{"compound": "monoclinic Ni2Pd4AgAu3", "space_group": "No. 12", "method": "r2SCAN+rVV10", "compression modulus [GPa]": 170}